First-principles data

## a single Ir adatom on Cu(110) under 3% of biaxial compression
RPBE results
remark: not checked against measurements; the adatom is metastable, as it's lower once it enters or rearranges the surface; the adatom is partly embedded, or the surface buckles under it
activation energy for adatom exchange with a surface atom: 0.083 eV